reaction Ru(cymene)(chd)* → Ru(cymene)* + chd* on Ru(10-15) precovered with 5.9 NH per nm², 1.69 nm² cell, chd: 1,3-cyclohexadiene, cymene: p-cymene by rev-vdW-DF2 (remark: the layer rearranges into a higher form than its reference, and a lower one may exist; the search may have missed a lower arrangement of the layer) → Ru-C bond length in the transition state (breaking bond) 2.48 angstrom, absolute value of the transition-state imaginary frequency, frozen slab 55 1/cm, net atomic Bader charges summed over the adsorbate in the transition state -0.69 e, zero-point energy correction to the forward activation energy 0.05 eV